Computed values

Q: What does DFT-r2SCAN give for AlAgSr2 (space group P21/m, no. 11)?
A: The cell volume per atom is 32.9 Å³/atom.

Q: What does DFT-PBEsol give for a (010) film of Sr2FeTaO6 (about 11 Å thick, with S for the outermost O) (remark: doubtful)?
A: The maximum local spin moment is 3.678 Bohr magnetons.

Q: What does DFT-PBEsol give for Zn3Ni7 (space group C2/m, no. 12)?
A: The magnetization M is 0.16 Bohr magnetons per atom.

Task: estimate the DFT (LDA) result for S on the Se site (site 3 of 5) in Zr3Hf2Se10 (space group P-1, no. 2) (1 in 20) (remark: doubtful: it includes the strain energy of another functional's geometry).
Answer: ΔE_sub -0.63 eV